Calculated properties

Q: What does DFT-PBEsol give for tetragonal Al4P3As (I-42m)?
A: The min. optical phonon freq. at Γ (imag. as negative) is 119.6 cm⁻¹, the average electronic part of the relative permittivity is 8.620 and the directionally averaged long-wavelength refractive index is 2.936.